First-principles data

1. Cu (space group Fm-3m), randomly placed Mo atoms on Cu sites, 12.0 per 100 lattice sites, begun with parallel moments: PBEsol (remark: relaxed without spin) closest Mo···Mo contact 2.25 Å, smallest separation between any molybdenum atom and its nearest copper neighbour 2.51 Å, closest Cu···Cu contact 2.40 Å